Relaxed structures from a DFT study of the reaction O-GaEt2* + H2O → O-GaEt(OH)* + C2H6 (co-reactant's ligand exchange; following O-H* + GaEt3 → O-GaEt2* + C2H6; the grafted Ga is bonded to one O and one OH of the surface) on hydroxylated α-Al2O3(0001), with 15.3 bridging OH per nm²

They can include metastable forms, forms that only their symmetry keeps from distorting, and reference structures, such as a clean host or a free molecule. Many lattices were held, and may come from another functional. Learned potentials proposed many of the starting structures, and made any amorphous part.

A slab (49 Al, 4 C, 1 Ga, 32 H and 85 O atoms), relaxed in r2SCAN+rVV10 with the first 35 atoms held:
171
Lattice="12.5758 0 0 -6.2879 10.891 0 0 0 25" pbc="T T F"
Al 0.001 0 6
Al 8.085 1.556 6
Al 3.594 3.112 6
Al -0.897 4.668 6
Al 7.187 6.224 6
Al 2.696 7.78 6
Al -1.796 9.335 6
O 11.002 0.59 6.137
O 1.299 1.069 6.137
O 3.871 1.453 6.137
O 6.511 2.146 6.137
O 9.383 2.625 6.137
O -0.621 3.009 6.137
O 2.019 3.702 6.137
O 4.892 4.181 6.137
O 7.464 4.565 6.137
O -2.472 5.258 6.137
O 0.401 5.737 6.137
O 2.972 6.121 6.137
O 5.612 6.814 6.137
O -4.091 7.293 6.137
O -1.519 7.677 6.137
O 1.121 8.369 6.137
O 3.994 8.848 6.137
O 6.565 9.233 6.137
O -3.37 9.925 6.137
O -0.498 10.404 6.137
O 2.074 10.788 6.137
Al 5.39 1.038 7.002
Al 0.899 2.594 7.002
Al 8.984 4.149 7.002
Al 4.492 5.705 7.002
Al 0.001 7.261 7.002
Al -4.49 8.817 7.002
Al 3.594 10.373 7.002
Al 2.696 0.518 7.278
Al 10.779 2.074 7.28
Al 6.291 3.63 7.277
Al 1.796 5.19 7.279
Al -2.693 6.743 7.279
Al 5.39 8.298 7.278
Al 0.899 9.854 7.28
O 4.272 0.07 8.279
O 6.786 0.559 8.276
O 9.597 0.931 8.28
O -0.217 1.625 8.284
O 2.294 2.116 8.28
O 5.104 2.485 8.274
O 7.873 3.176 8.279
O 10.387 3.665 8.281
O 0.613 4.042 8.28
O 3.375 4.734 8.275
O 5.892 5.225 8.271
O 8.705 5.596 8.275
O -1.111 6.29 8.281
O 1.398 6.784 8.28
O 4.212 7.156 8.273
O 6.973 7.844 8.278
O -3.094 8.339 8.273
O -0.283 8.713 8.274
O 2.48 9.403 8.279
O 4.99 9.894 8.275
O -4.777 10.269 8.277
Al 3.594 3.116 9.136
Al 7.194 6.218 9.147
Al -1.795 9.334 9.15
Al 6.283 10.889 9.147
Al 8.085 1.552 9.156
Al -0.897 4.67 9.151
Al 2.7 7.785 9.16
Al 5.386 1.039 9.606
Al 0.896 2.595 9.605
Al 8.986 4.141 9.609
Al 4.5 5.708 9.596
Al 0.002 7.268 9.612
Al -4.496 8.813 9.603
Al 3.584 10.368 9.613
O 4.715 4.067 10.436
O 2.983 6.359 10.433
O 8.353 0.118 10.468
O 11.182 0.473 10.467
O 1.101 0.963 10.468
O 3.852 1.684 10.463
O 6.695 2.036 10.457
O 9.202 2.514 10.471
O -0.6 3.226 10.501
O 2.182 3.603 10.477
O 7.469 4.784 10.457
O -2.279 5.132 10.458
O 0.221 5.617 10.466
O 5.808 6.692 10.455
O 8.303 7.182 10.456
O -1.524 7.906 10.451
O 1.306 8.266 10.466
O 3.803 8.742 10.469
O 6.557 9.448 10.456
O -3.194 9.813 10.458
O -0.698 10.302 10.455
Al 2.679 0.514 11.365
Al 10.782 2.064 11.402
Al 6.296 3.624 11.38
Al 1.83 5.258 11.365
Al -2.688 6.74 11.37
Al 5.386 8.276 11.382
Al 0.883 9.852 11.394
Al 8.061 1.566 11.73
Al 3.587 3.14 11.683
Al -0.903 4.679 11.718
Al 7.174 6.234 11.714
Al -1.826 9.369 11.721
Al 6.244 10.866 11.713
Al 2.661 7.772 11.756
O 3.197 4.658 12.539
O 4.236 7.301 12.536
O -4.77 10.45 12.548
O 4.033 0.021 12.606
O 6.914 0.449 12.573
H 4.793 0.631 12.631
O 9.608 1.098 12.568
O 2.371 2.078 12.613
O 5.098 2.654 12.563
O 7.659 3.092 12.622
O -2.011 3.549 12.617
O 6.049 5.101 12.599
H 3.918 5.307 12.607
O 8.719 5.763 12.559
O -1.304 6.225 12.56
O 1.582 6.651 12.612
H -0.578 6.877 12.57
O 6.772 7.755 12.615
O -2.946 8.225 12.601
H 7.535 8.359 12.633
O -0.293 8.906 12.569
O 2.296 9.324 12.631
O 5.127 9.747 12.602
H 3.049 9.946 12.624
O -0.438 1.481 12.653
H 0.415 1.934 12.675
H 8.409 3.712 12.65
O 0.631 4.355 12.776
H 1.087 3.503 12.893
H 2.751 1.78 13.447
H 6.442 4.816 13.43
H -2.552 7.949 13.435
H 5.488 9.464 13.446
H 7.061 0.243 13.503
H 9.752 1.311 13.491
H 5.244 2.941 13.466
H -1.646 3.286 13.466
H 8.876 6.031 13.466
H 4.409 7.445 13.467
H -0.125 9.171 13.487
H -4.564 10.588 13.472
Ga 1.244 5.762 14.214
H 1.669 9.354 14.207
H 4.458 5.697 14.679
H -1.825 5.123 14.818
H -0.738 7.367 14.821
O 1.064 9.654 14.933
H 2.8 3.875 15.016
C -0.243 6.521 15.309
C 2.573 4.876 15.4
H 0.931 8.903 15.52
C 3.872 5.658 15.603
C -1.276 5.461 15.702
H 3.683 6.692 15.918
H -0.801 4.582 16.154
H 0.231 6.907 16.226
H 2.075 4.741 16.369
H 4.514 5.212 16.372
H -2.009 5.831 16.429

A slab (49 Al, 4 C, 1 Ga, 30 H and 84 O atoms), relaxed in r2SCAN+rVV10 with the first 35 atoms held:
168
Lattice="12.5758 0 0 -6.2879 10.891 0 0 0 25" pbc="T T F"
Al 0.001 0 6
Al 8.085 1.556 6
Al 3.594 3.112 6
Al -0.897 4.668 6
Al 7.187 6.224 6
Al 2.696 7.78 6
Al -1.796 9.335 6
O 11.002 0.59 6.137
O 1.299 1.069 6.137
O 3.871 1.453 6.137
O 6.511 2.146 6.137
O 9.383 2.625 6.137
O -0.621 3.009 6.137
O 2.019 3.702 6.137
O 4.892 4.181 6.137
O 7.464 4.565 6.137
O -2.472 5.258 6.137
O 0.401 5.737 6.137
O 2.972 6.121 6.137
O 5.612 6.814 6.137
O -4.091 7.293 6.137
O -1.519 7.677 6.137
O 1.121 8.369 6.137
O 3.994 8.848 6.137
O 6.565 9.233 6.137
O -3.37 9.925 6.137
O -0.498 10.404 6.137
O 2.074 10.788 6.137
Al 5.39 1.038 7.002
Al 0.899 2.594 7.002
Al 8.984 4.149 7.002
Al 4.492 5.705 7.002
Al 0.001 7.261 7.002
Al -4.49 8.817 7.002
Al 3.594 10.373 7.002
Al 2.696 0.517 7.278
Al 10.779 2.074 7.279
Al 6.29 3.631 7.277
Al 1.796 5.191 7.279
Al -2.694 6.743 7.278
Al 5.389 8.298 7.279
Al 0.899 9.853 7.28
O 4.273 0.069 8.282
O 6.786 0.559 8.277
O 9.599 0.932 8.278
O -0.216 1.624 8.284
O 2.294 2.116 8.28
O 5.105 2.485 8.275
O 7.872 3.176 8.28
O 10.387 3.665 8.279
O 0.613 4.041 8.279
O 3.375 4.734 8.275
O 5.892 5.225 8.271
O 8.703 5.597 8.275
O -1.112 6.291 8.28
O 1.398 6.784 8.279
O 4.211 7.156 8.275
O 6.972 7.845 8.278
O -3.095 8.34 8.274
O -0.284 8.714 8.274
O 2.48 9.404 8.279
O 4.991 9.894 8.276
O -4.776 10.269 8.279
Al 3.594 3.116 9.136
Al -0.897 4.67 9.149
Al 7.191 6.218 9.147
Al 6.284 10.889 9.148
Al 8.087 1.551 9.152
Al 2.7 7.785 9.168
Al -1.795 9.333 9.15
Al 5.386 1.038 9.607
Al 0.897 2.595 9.605
Al 8.985 4.143 9.607
Al 4.496 5.71 9.598
Al 0.003 7.266 9.61
Al -4.497 8.813 9.605
Al 3.586 10.366 9.612
O 4.715 4.067 10.436
O 2.982 6.36 10.438
O 8.357 0.125 10.46
O 11.183 0.474 10.467
O 1.101 0.962 10.469
O 3.852 1.683 10.465
O 6.693 2.034 10.463
O 9.202 2.517 10.468
O -0.601 3.224 10.497
O 2.183 3.601 10.476
O 7.467 4.786 10.456
O -2.28 5.131 10.454
O 0.22 5.615 10.462
O 5.805 6.693 10.457
O 8.303 7.183 10.457
O -1.524 7.908 10.45
O 1.304 8.265 10.46
O 3.801 8.744 10.47
O 6.556 9.448 10.458
O -3.192 9.814 10.461
O -0.694 10.305 10.465
Al 2.679 0.515 11.368
Al 10.782 2.065 11.398
Al 6.294 3.627 11.381
Al 1.829 5.258 11.369
Al -2.688 6.738 11.367
Al 5.376 8.275 11.385
Al 0.898 9.854 11.384
Al 8.063 1.574 11.721
Al 3.588 3.141 11.682
Al -0.901 4.676 11.714
Al 7.174 6.237 11.714
Al -1.828 9.369 11.722
Al 6.242 10.864 11.713
Al 2.643 7.782 11.777
O 3.198 4.659 12.537
O 4.225 7.307 12.545
O -4.77 10.45 12.549
O 4.035 0.018 12.614
O 6.93 0.449 12.598
H 4.794 0.628 12.647
O 9.605 1.104 12.57
O 2.374 2.077 12.613
O 5.099 2.653 12.563
O 7.66 3.096 12.621
O -2.01 3.55 12.617
H 8.407 3.721 12.645
O 6.047 5.103 12.597
H 3.916 5.311 12.605
O 8.719 5.763 12.557
O -1.304 6.221 12.553
O 1.567 6.643 12.613
H -0.568 6.862 12.553
O 6.768 7.755 12.617
O -2.938 8.222 12.607
H 7.528 8.362 12.634
O -0.285 8.893 12.554
O 2.26 9.33 12.633
O 5.126 9.747 12.605
O -0.439 1.481 12.653
H 0.413 1.934 12.673
H 3.023 9.934 12.651
O 0.632 4.348 12.768
H 1.09 3.497 12.883
H 7.303 0.16 13.435
H 2.754 1.784 13.449
H 6.434 4.824 13.432
H -2.537 7.932 13.433
H 5.495 9.459 13.444
H 9.761 1.355 13.481
H 5.243 2.948 13.464
H -1.628 3.291 13.461
H 8.886 6.029 13.463
H 4.386 7.472 13.475
H -0.083 9.079 13.471
H -4.564 10.586 13.474
Ga 1.226 5.766 14.227
H 4.458 5.681 14.657
H -0.631 7.46 14.796
H 2.77 3.873 14.954
H -1.155 5.842 15.167
C -0.304 6.526 15.267
C 2.572 4.862 15.382
C 3.892 5.606 15.59
H 3.734 6.624 15.964
H 4.541 5.105 16.32
H 2.093 4.698 16.354
C 0.028 6.763 16.74
H 0.88 7.439 16.863
H 0.291 5.831 17.249
H -0.813 7.202 17.29

A slab (49 Al, 2 C, 1 Ga, 26 H and 85 O atoms), relaxed in r2SCAN+rVV10 with the first 35 atoms held:
163
Lattice="12.5758 0 0 -6.2879 10.891 0 0 0 25" pbc="T T F"
Al 0.001 0 6
Al 8.085 1.556 6
Al 3.594 3.112 6
Al -0.897 4.668 6
Al 7.187 6.224 6
Al 2.696 7.78 6
Al -1.796 9.335 6
O 11.002 0.59 6.137
O 1.299 1.069 6.137
O 3.871 1.453 6.137
O 6.511 2.146 6.137
O 9.383 2.625 6.137
O -0.621 3.009 6.137
O 2.019 3.702 6.137
O 4.892 4.181 6.137
O 7.464 4.565 6.137
O -2.472 5.258 6.137
O 0.401 5.737 6.137
O 2.972 6.121 6.137
O 5.612 6.814 6.137
O -4.091 7.293 6.137
O -1.519 7.677 6.137
O 1.121 8.369 6.137
O 3.994 8.848 6.137
O 6.565 9.233 6.137
O -3.37 9.925 6.137
O -0.498 10.404 6.137
O 2.074 10.789 6.137
Al 5.391 1.038 7.002
Al 0.899 2.594 7.002
Al 8.984 4.149 7.002
Al 4.492 5.705 7.002
Al 0.001 7.261 7.002
Al -4.491 8.817 7.002
Al 3.594 10.373 7.002
Al 2.695 0.517 7.279
Al 10.779 2.073 7.28
Al 6.291 3.631 7.278
Al 1.797 5.191 7.277
Al -2.694 6.743 7.277
Al 5.39 8.298 7.279
Al 0.9 9.854 7.279
O 4.273 0.071 8.284
O 6.785 0.56 8.278
O 9.6 0.932 8.277
O -0.213 1.621 8.28
O 2.296 2.116 8.285
O 5.106 2.488 8.283
O 7.871 3.175 8.279
O 10.384 3.668 8.277
O 0.617 4.042 8.282
O 3.379 4.729 8.274
O 5.891 5.22 8.276
O 8.703 5.596 8.277
O -1.118 6.293 8.272
O 1.397 6.786 8.271
O 4.211 7.154 8.27
O 6.975 7.844 8.275
O -3.094 8.34 8.274
O -0.287 8.716 8.276
O 2.478 9.403 8.275
O 4.992 9.894 8.274
O -4.774 10.269 8.28
Al 3.597 3.116 9.141
Al -0.902 4.671 9.146
Al 7.192 6.22 9.148
Al 8.09 1.552 9.152
Al 2.699 7.783 9.16
Al -1.799 9.335 9.152
Al 6.285 10.885 9.151
Al 5.39 1.037 9.609
Al 0.896 2.59 9.602
Al 8.985 4.145 9.611
Al 4.501 5.712 9.598
Al -0.006 7.278 9.599
Al -4.496 8.808 9.607
Al 3.588 10.364 9.612
O 0.197 5.636 10.432
O 2.972 6.334 10.421
O 5.815 6.696 10.442
O 8.358 0.124 10.457
O 11.187 0.472 10.466
O 1.106 0.965 10.474
O 3.857 1.682 10.47
O 6.693 2.035 10.466
O 9.202 2.517 10.468
O -0.61 3.219 10.472
O 2.209 3.607 10.481
O 4.7 4.079 10.476
O 7.466 4.782 10.462
O -2.278 5.132 10.466
O 8.313 7.179 10.459
O -1.523 7.905 10.457
O 1.305 8.256 10.459
O 3.799 8.735 10.453
O 6.558 9.446 10.457
O -3.189 9.809 10.463
O -0.691 10.301 10.468
Al 1.776 5.26 11.304
Al 2.684 0.505 11.367
Al 10.786 2.063 11.395
Al 6.302 3.626 11.392
Al -2.675 6.73 11.385
Al 5.376 8.269 11.398
Al 0.905 9.849 11.384
Al 8.066 1.574 11.722
Al 3.589 3.127 11.699
Al -0.887 4.669 11.72
Al 7.177 6.241 11.71
Al -1.817 9.359 11.725
Al 6.244 10.854 11.719
Al 2.665 7.782 11.76
O 4.233 7.324 12.501
O -4.763 10.447 12.548
O 4.043 0.009 12.617
O 6.932 0.447 12.601
H 4.808 0.611 12.642
O 9.606 1.104 12.566
O 2.387 2.063 12.617
O 5.105 2.647 12.566
O 7.656 3.096 12.625
H 1.073 3.405 12.629
O -1.994 3.539 12.612
O 0.708 4.298 12.578
O 6.018 5.118 12.575
H 4.052 5.218 12.647
O 8.718 5.757 12.562
O -1.286 6.198 12.607
O 1.597 6.619 12.608
H -0.517 6.798 12.629
O 6.78 7.755 12.613
O -2.928 8.213 12.614
H 7.537 8.363 12.629
O -0.276 8.884 12.558
O 2.259 9.325 12.621
O 5.117 9.749 12.591
O -0.447 1.462 12.665
H 0.403 1.907 12.75
H 8.395 3.728 12.66
O 3.243 4.656 12.693
H 3.033 9.915 12.652
H 7.322 0.149 13.428
H -2.517 7.922 13.434
H 9.777 1.343 13.477
H 2.758 1.761 13.453
H 5.3 2.877 13.476
H -1.628 3.297 13.467
H 6.288 4.923 13.476
H 8.861 6.027 13.471
H 4.304 7.227 13.472
H -0.056 9.06 13.473
H 5.398 9.424 13.45
H -4.565 10.564 13.477
Ga 2.125 5.649 14.093
O 3.676 6.422 14.831
H -0.886 4.787 14.884
H -0.008 3.255 14.959
C -0.171 4.208 15.476
C 1.136 4.971 15.653
H 3.587 6.61 15.768
H 1.856 4.377 16.229
H 0.96 5.871 16.259
H -0.637 3.978 16.442

A slab (49 Al, 2 C, 1 Ga, 26 H and 85 O atoms), relaxed in r2SCAN+rVV10 with the first 35 atoms held:
163
Lattice="12.5758 0 0 -6.2879 10.891 0 0 0 25" pbc="T T F"
Al 0.001 0 6
Al 8.085 1.556 6
Al 3.594 3.112 6
Al -0.897 4.668 6
Al 7.187 6.224 6
Al 2.696 7.78 6
Al -1.796 9.335 6
O 11.002 0.59 6.137
O 1.299 1.069 6.137
O 3.871 1.453 6.137
O 6.511 2.146 6.137
O 9.383 2.625 6.137
O -0.621 3.009 6.137
O 2.019 3.702 6.137
O 4.892 4.181 6.137
O 7.464 4.565 6.137
O -2.472 5.258 6.137
O 0.401 5.737 6.137
O 2.972 6.121 6.137
O 5.612 6.814 6.137
O -4.091 7.293 6.137
O -1.519 7.677 6.137
O 1.121 8.369 6.137
O 3.994 8.848 6.137
O 6.565 9.233 6.137
O -3.37 9.925 6.137
O -0.498 10.404 6.137
O 2.074 10.789 6.137
Al 5.391 1.038 7.002
Al 0.899 2.594 7.002
Al 8.984 4.149 7.002
Al 4.492 5.705 7.002
Al 0.001 7.261 7.002
Al -4.491 8.817 7.002
Al 3.594 10.373 7.002
Al 2.695 0.517 7.279
Al 10.779 2.073 7.279
Al 6.29 3.63 7.277
Al 1.797 5.191 7.278
Al -2.694 6.744 7.277
Al 5.388 8.298 7.28
Al 0.9 9.854 7.28
O 4.273 0.069 8.282
O 6.785 0.559 8.278
O 9.598 0.933 8.277
O -0.216 1.625 8.285
O 2.295 2.115 8.281
O 5.105 2.484 8.276
O 7.871 3.176 8.279
O 10.387 3.666 8.281
O 0.613 4.041 8.279
O 3.375 4.732 8.272
O 5.892 5.224 8.271
O 8.704 5.596 8.274
O -1.112 6.29 8.281
O 1.396 6.783 8.279
O 4.212 7.156 8.272
O 6.973 7.845 8.276
O -3.093 8.34 8.273
O -0.285 8.714 8.274
O 2.479 9.404 8.277
O 4.991 9.896 8.274
O -4.777 10.269 8.279
Al 3.596 3.116 9.137
Al -0.895 4.668 9.143
Al 7.19 6.219 9.144
Al -1.795 9.333 9.148
Al 8.086 1.551 9.152
Al 2.702 7.787 9.169
Al 6.283 10.887 9.154
Al 5.386 1.04 9.609
Al 0.897 2.59 9.605
Al 8.982 4.143 9.605
Al 4.498 5.709 9.599
Al 0.008 7.266 9.606
Al -4.501 8.817 9.604
Al 3.586 10.366 9.613
O 4.708 4.064 10.436
O 2.98 6.354 10.425
O 8.31 7.183 10.447
O 8.357 0.127 10.459
O 11.181 0.474 10.467
O 1.099 0.962 10.472
O 3.85 1.681 10.469
O 6.69 2.038 10.466
O 9.201 2.52 10.468
O -0.601 3.225 10.499
O 2.183 3.603 10.474
O 7.469 4.787 10.457
O -2.281 5.136 10.457
O 0.219 5.61 10.465
O 5.807 6.692 10.454
O -1.518 7.905 10.455
O 1.305 8.261 10.46
O 3.797 8.744 10.463
O 6.553 9.448 10.457
O -3.191 9.813 10.461
O -0.69 10.303 10.466
Al 1.843 5.256 11.343
Al 2.674 0.514 11.373
Al 10.78 2.06 11.396
Al 6.286 3.637 11.387
Al -2.692 6.743 11.363
Al 5.371 8.269 11.404
Al 0.908 9.847 11.381
Al 8.057 1.578 11.72
Al 3.585 3.136 11.688
Al -0.916 4.676 11.703
Al 7.186 6.246 11.705
Al -1.823 9.375 11.716
Al 6.233 10.851 11.727
Al 2.677 7.778 11.784
O 3.203 4.663 12.506
H -0.593 6.913 12.495
O -4.772 10.445 12.549
O 4.038 0.015 12.617
O 6.933 0.443 12.603
H 4.792 0.632 12.648
O 9.6 1.111 12.571
O 2.368 2.067 12.616
O 5.099 2.654 12.568
O 7.65 3.101 12.623
O -2.019 3.553 12.615
O 6.044 5.131 12.586
O 8.727 5.768 12.56
O -1.289 6.232 12.567
O 1.558 6.64 12.584
O 4.236 7.361 12.594
O 6.794 7.764 12.598
O -2.936 8.226 12.599
H 7.543 8.382 12.607
O -0.288 8.884 12.566
O 2.259 9.325 12.626
O 5.101 9.744 12.589
O -0.44 1.484 12.651
H 0.418 1.93 12.654
H 8.397 3.724 12.655
H 4.409 6.41 12.671
H 3.032 9.916 12.658
O 0.583 4.356 12.812
H 1.064 3.522 12.959
H 7.337 0.156 13.427
H -1.625 3.28 13.449
H 6.387 4.882 13.448
H -2.544 7.944 13.43
H 5.342 9.373 13.442
H 9.758 1.358 13.482
H 2.732 1.779 13.46
H 5.262 2.932 13.47
H 3.11 4.733 13.484
H 8.853 6.073 13.46
H -0.106 9.144 13.47
H -4.581 10.569 13.478
Ga 1.02 5.833 14.131
O 2.393 4.853 14.943
H -1.913 5.117 14.853
H -0.793 7.349 15.065
C -0.3 6.447 15.44
H 2.746 5.279 15.728
C -1.336 5.364 15.749
H -0.86 4.443 16.102
H 0.237 6.731 16.352
H -2.042 5.68 16.526

A slab (49 Al, 2 C, 1 Ga, 26 H and 85 O atoms), relaxed in r2SCAN+rVV10 with the first 35 atoms held:
163
Lattice="12.5758 0 0 -6.2879 10.891 0 0 0 25" pbc="T T F"
Al 0.001 0 6
Al 8.085 1.556 6
Al 3.594 3.112 6
Al -0.897 4.668 6
Al 7.187 6.224 6
Al 2.696 7.78 6
Al -1.796 9.335 6
O 11.002 0.59 6.137
O 1.299 1.069 6.137
O 3.871 1.453 6.137
O 6.511 2.146 6.137
O 9.383 2.625 6.137
O -0.621 3.009 6.137
O 2.019 3.702 6.137
O 4.892 4.181 6.137
O 7.464 4.565 6.137
O -2.472 5.258 6.137
O 0.401 5.737 6.137
O 2.972 6.121 6.137
O 5.612 6.814 6.137
O -4.091 7.293 6.137
O -1.519 7.677 6.137
O 1.121 8.369 6.137
O 3.994 8.848 6.137
O 6.565 9.233 6.137
O -3.37 9.925 6.137
O -0.498 10.404 6.137
O 2.074 10.788 6.137
Al 5.39 1.038 7.002
Al 0.899 2.594 7.002
Al 8.984 4.149 7.002
Al 4.492 5.705 7.002
Al 0.001 7.261 7.002
Al -4.49 8.817 7.002
Al 3.594 10.373 7.002
Al 2.695 0.517 7.279
Al 10.779 2.073 7.28
Al 6.291 3.631 7.278
Al 1.797 5.191 7.277
Al -2.694 6.743 7.278
Al 5.39 8.298 7.28
Al 0.9 9.854 7.279
O 4.273 0.071 8.284
O 6.785 0.56 8.278
O 9.6 0.932 8.278
O -0.213 1.621 8.28
O 2.295 2.117 8.285
O 5.106 2.488 8.283
O 7.871 3.175 8.28
O 10.384 3.668 8.277
O 0.617 4.042 8.282
O 3.379 4.729 8.275
O 5.891 5.22 8.276
O 8.702 5.596 8.277
O -1.118 6.292 8.273
O 1.397 6.786 8.272
O 4.211 7.154 8.271
O 6.975 7.844 8.276
O -3.094 8.34 8.274
O -0.286 8.716 8.276
O 2.478 9.403 8.276
O 4.991 9.894 8.274
O -4.774 10.269 8.28
Al 3.596 3.116 9.141
Al -0.902 4.671 9.147
Al 7.192 6.219 9.149
Al 8.089 1.551 9.152
Al 2.699 7.783 9.16
Al -1.799 9.335 9.152
Al 6.285 10.885 9.151
Al 5.39 1.037 9.609
Al 0.896 2.591 9.603
Al 8.985 4.145 9.611
Al 4.501 5.712 9.599
Al -0.006 7.278 9.599
Al -4.496 8.808 9.608
Al 3.588 10.363 9.612
O 0.196 5.636 10.432
O 2.973 6.334 10.424
O 5.815 6.696 10.444
O 8.358 0.124 10.458
O 11.187 0.471 10.466
O 1.105 0.964 10.475
O 3.857 1.682 10.47
O 6.693 2.036 10.467
O 9.202 2.518 10.469
O -0.612 3.218 10.47
O 2.209 3.609 10.481
O 4.7 4.08 10.478
O 7.466 4.782 10.462
O -2.279 5.131 10.468
O 8.313 7.179 10.46
O -1.522 7.905 10.458
O 1.305 8.256 10.459
O 3.8 8.735 10.454
O 6.558 9.446 10.457
O -3.188 9.81 10.463
O -0.69 10.301 10.467
Al 1.773 5.261 11.308
Al 2.684 0.506 11.369
Al 10.786 2.062 11.393
Al 6.301 3.626 11.393
Al -2.674 6.731 11.386
Al 5.377 8.269 11.399
Al 0.905 9.849 11.385
Al 8.066 1.574 11.722
Al 3.588 3.128 11.699
Al -0.888 4.668 11.722
Al 7.178 6.241 11.712
Al -1.817 9.36 11.725
Al 6.245 10.853 11.72
Al 2.666 7.783 11.76
O 4.235 7.322 12.505
O -4.763 10.446 12.548
O 4.043 0.008 12.617
O 6.933 0.447 12.602
H 4.807 0.613 12.645
O 9.606 1.104 12.565
O 2.386 2.061 12.609
O 5.104 2.649 12.569
O 7.657 3.096 12.627
H 1.073 3.399 12.607
O -1.991 3.538 12.621
O 0.702 4.29 12.572
O 6.021 5.117 12.579
O 8.719 5.755 12.562
O -1.287 6.197 12.608
O 1.6 6.621 12.608
H -0.517 6.796 12.635
O 6.781 7.755 12.613
O -2.928 8.214 12.614
H 7.538 8.363 12.629
O -0.276 8.885 12.56
O 2.261 9.326 12.621
O 5.118 9.748 12.592
O -0.448 1.462 12.665
H 0.403 1.906 12.746
H 8.396 3.728 12.661
O 3.243 4.655 12.703
H 4.053 5.216 12.652
H 3.034 9.917 12.65
H 7.324 0.151 13.429
H -2.517 7.922 13.433
H 9.775 1.343 13.477
H 2.739 1.773 13.458
H 5.285 2.888 13.479
H -1.606 3.278 13.463
H 6.303 4.915 13.474
H 8.869 6.019 13.471
H 4.314 7.243 13.475
H -0.069 9.081 13.473
H 5.402 9.427 13.452
H -4.558 10.548 13.477
Ga 2.134 5.667 14.101
H 0.955 2.81 14.869
O 3.667 6.436 14.859
H -0.042 5.085 15.206
C 0.996 4.896 15.502
C 1.214 3.403 15.751
H 3.568 6.602 15.799
H 2.257 3.18 16.003
H 1.174 5.457 16.427
H 0.599 3.03 16.577

A slab (49 Al, 2 C, 1 Ga, 26 H and 85 O atoms), relaxed in r2SCAN+rVV10 with the first 35 atoms held:
163
Lattice="12.5758 0 0 -6.2879 10.891 0 0 0 25" pbc="T T F"
Al 0.001 0 6
Al 8.085 1.556 6
Al 3.594 3.112 6
Al -0.897 4.668 6
Al 7.187 6.224 6
Al 2.696 7.78 6
Al -1.796 9.335 6
O 11.002 0.59 6.137
O 1.299 1.069 6.137
O 3.871 1.453 6.137
O 6.511 2.146 6.137
O 9.383 2.625 6.137
O -0.621 3.009 6.137
O 2.019 3.702 6.137
O 4.892 4.181 6.137
O 7.464 4.565 6.137
O -2.472 5.258 6.137
O 0.401 5.737 6.137
O 2.972 6.121 6.137
O 5.612 6.814 6.137
O -4.091 7.293 6.137
O -1.519 7.677 6.137
O 1.121 8.369 6.137
O 3.994 8.848 6.137
O 6.565 9.233 6.137
O -3.37 9.925 6.137
O -0.498 10.404 6.137
O 2.074 10.788 6.137
Al 5.39 1.038 7.002
Al 0.899 2.594 7.002
Al 8.984 4.149 7.002
Al 4.492 5.705 7.002
Al 0.001 7.261 7.002
Al -4.49 8.817 7.002
Al 3.594 10.373 7.002
Al 2.695 0.517 7.28
Al 10.779 2.073 7.28
Al 6.291 3.631 7.278
Al 1.797 5.191 7.277
Al -2.694 6.743 7.277
Al 5.39 8.298 7.28
Al 0.9 9.854 7.279
O 4.273 0.072 8.284
O 6.785 0.56 8.277
O 9.6 0.932 8.277
O -0.213 1.621 8.28
O 2.295 2.117 8.285
O 5.106 2.489 8.283
O 7.871 3.175 8.28
O 10.384 3.668 8.277
O 0.617 4.042 8.282
O 3.379 4.73 8.275
O 5.891 5.221 8.276
O 8.703 5.596 8.277
O -1.118 6.292 8.272
O 1.397 6.786 8.272
O 4.211 7.153 8.272
O 6.975 7.844 8.276
O -3.094 8.34 8.274
O -0.287 8.716 8.276
O 2.478 9.403 8.276
O 4.991 9.893 8.274
O -4.775 10.269 8.28
Al 3.596 3.116 9.142
Al -0.902 4.671 9.146
Al 7.192 6.219 9.149
Al 8.09 1.551 9.152
Al 2.698 7.783 9.161
Al -1.799 9.335 9.152
Al 6.285 10.885 9.151
Al 5.39 1.038 9.609
Al 0.896 2.592 9.603
Al 8.985 4.145 9.611
Al 4.5 5.712 9.599
Al -0.007 7.278 9.599
Al -4.496 8.808 9.608
Al 3.589 10.363 9.612
O 0.196 5.637 10.432
O 2.973 6.334 10.426
O 5.814 6.695 10.445
O 8.358 0.124 10.457
O 11.187 0.471 10.466
O 1.105 0.965 10.476
O 3.857 1.683 10.47
O 6.694 2.035 10.465
O 9.202 2.517 10.468
O -0.613 3.218 10.469
O 2.21 3.608 10.482
O 4.701 4.08 10.477
O 7.467 4.783 10.461
O -2.279 5.132 10.467
O 8.313 7.18 10.46
O -1.523 7.905 10.457
O 1.304 8.255 10.459
O 3.8 8.734 10.455
O 6.558 9.446 10.458
O -3.188 9.811 10.462
O -0.69 10.303 10.466
Al 1.773 5.259 11.309
Al 2.684 0.508 11.367
Al 10.786 2.063 11.393
Al 6.302 3.626 11.389
Al -2.674 6.731 11.386
Al 5.376 8.269 11.398
Al 0.905 9.849 11.383
Al 8.066 1.573 11.722
Al 3.59 3.131 11.702
Al -0.889 4.668 11.721
Al 7.178 6.24 11.711
Al -1.818 9.36 11.724
Al 6.244 10.854 11.72
Al 2.663 7.78 11.763
O 4.235 7.318 12.508
O -4.762 10.448 12.546
O 4.043 0.01 12.616
O 6.934 0.447 12.603
H 4.808 0.613 12.641
O 9.606 1.102 12.563
O 2.389 2.065 12.618
O 5.108 2.647 12.565
O 7.658 3.095 12.625
H 1.069 3.401 12.623
O -1.994 3.538 12.617
O 0.699 4.292 12.568
O 6.025 5.115 12.58
H 4.054 5.229 12.639
O 8.72 5.756 12.561
O -1.288 6.197 12.608
O 1.598 6.617 12.612
H -0.515 6.793 12.637
O 6.78 7.755 12.613
O -2.928 8.215 12.615
H 7.538 8.362 12.627
O -0.277 8.887 12.558
O 2.26 9.326 12.619
O 5.118 9.747 12.592
H 3.034 9.915 12.649
O -0.451 1.461 12.667
H 8.399 3.725 12.658
O 3.249 4.661 12.697
H 0.398 1.906 12.762
H 7.328 0.148 13.428
H -2.515 7.923 13.433
H 9.779 1.334 13.476
H 2.756 1.76 13.454
H 5.305 2.871 13.475
H -1.613 3.279 13.461
H 6.321 4.901 13.468
H 8.873 6.018 13.47
H 4.314 7.269 13.478
H -0.069 9.09 13.47
H 5.4 9.428 13.453
H -4.55 10.53 13.474
Ga 2.138 5.658 14.101
O 3.598 6.528 14.878
H 1.117 3.665 15.24
H 0.024 5.028 15.289
C 1.067 4.738 15.465
H 3.571 6.52 15.837
C 1.486 5.009 16.907
H 2.517 4.689 17.093
H 1.43 6.075 17.152
H 0.853 4.483 17.631
